Simulation summary

Calculations on NbRhSn half-Heusler (uniaxial ε_[111] = +1.5%, ε⊥ = 0) with DFT (PBEsol) yield a strain-induced change in total energy of 3.345 meV/atom and an applied uniaxial stress (σ > 0 for tension) of 3.865 GPa.
With vdW-DF-cx, we obtain for Ca₄ZnO₅ (I4) ([001], [110] shear strain component = +5.4%) a strain-induced change in total energy of 8.671 meV/atom and a tangential stress of 3.976 GPa.
With SOGGA, we obtain for ordered In₁.₅Ga₀.₅S₁.₅Se₁.₅ (R3) (-3% (0001) biaxial strain) a strain-induced change in total energy of 19.22 meV/atom and a ⟨σ∥⟩ (tension positive) of -4.643 GPa.
With GFN1-xTB (tight binding), we obtain for InGaN2 (R3m) (+2% biaxial strain in the (0001) plane) a strain-induced change in total energy of 5.865 meV/atom and a ⟨σ∥⟩ (tension positive) of 3.025 GPa.